DFT results

* near-interface Ge dangling bond (back bonds: 2 Ge, 1 O) in HfO2 on Ge(001), 0.4 Å into the Ge from interface 2, the lower (001) face of Ge against HfO2, total charge 0, reaction: Ge-H + H2O → Ge-OH + H2: r²SCAN+rVV10 (remark: one path at one site in one model; an end point may not be fully relaxed; may include a change elsewhere in the stack; not checked against measurements) FS energy vs. lone neutral passivated center and H2O(g) -0.49 eV
* Ge_2Si≡Ge• near SiO2 on relaxed Si0.25Ge0.75(001), 0.5 Å into the Si0.25Ge0.75 from interface 2, total charge 0, reaction: Ge-H + H2O → Ge-OH + H2: DFT (r2SCAN) (remark: one path at one site in one model; the products have a lower arrangement; not checked against measurements) FS energy vs. lone neutral passivated center and H2O(g) 0.75 eV